hydroxylated monoclinic HfO2 (-111) facet with 2.3 terminal OH and 2.3 μ-OH groups per nm², surface Hf atom (bonded to 6 O, and to S of the adsorbate; 2.0 Å below the adsorbate-free surface's top heavy atom; one of 2 alike) beside the adsorbed product of the step OH* + EtSH → SEt* + H2O, surface coverage 0.76 nm⁻²; r2SCAN on r2SCAN+rVV10 geometries (remark: the product may have lower forms); Bader charge of Hf (ground state): 2.58 e; Bader charge of Hf (with the core hole, counting its charge): 2.65 e; range of the initial-state Hf 4f7/2 shifts over the like atoms (highest less lowest): 0.06 eV